Computed values

## ZnEt2 adsorbed on a free monolayer of WS2, coverage 0.72 per nm², intact
r2SCAN+rVV10 results
shortest nonbonded Zn···S distance between adsorbate Zn and surface S: 3.59 Å